Ba2Zr6BCl17 (I4/m), Se(Cl) center (site 4 of 4), sublattice concentration 1/17 / GGA-PBE (remark: doubtful: it includes the strain energy of another functional's geometry) / substitutional energy: 2.13 eV
SiGe (Iba2), (100) surface, 10.2 Å film, hydrogen-capped / GGA-PBE (remark: doubtful: it includes the strain energy of another functional's geometry) / surface energy referenced to the bulk and molecular H2: 0.210 J/m²
Heusler MnCo2Si (Fm-3m), (110) surface, 7.9 Å film / GGA-PBEsol / total magnetic moment per atom: 1.10 Bohr magnetons per atom
GeBiInTe4, Sn(Bi) center in a sheet, +1% in-plane biaxial strain, 1 in 4 substituted / r²SCAN+rVV10 (remark: doubtful) / electron work function: 5.07 eV